At the r2SCAN+rVV10 level, the reaction HfCp(NMe2)3 → C11H22HfN3* + H* (by C-H scission; HfCp(NMe2)3 = (cyclopentadienyl)tris(dimethylamido)hafnium) at a full inhibitor layer of hexafluoroacetylacetone (enol) (bound by Hhfac → C5HO2F6* + ½ H2; 2.0 per nm²) on bare W(110) (1.48 nm² cell) shows a net Bader charge of the reacting W atom at the TS of 0.22 e, a net Bader charge of the reacting C atom at the TS of 0.53 e and a net Bader charge of the reacting H atom at the TS of -0.22 e.